Calculated properties

crystal  case  method  C-H bond length within the adsorbate [Å]
Mo(N(CH3)2)4 adsorbed on Mo(110) precovered with 3.4 N(CH3)2 per nm²  1.75 nm² of surface per periodic cell  rev-vdW-DF2  1.14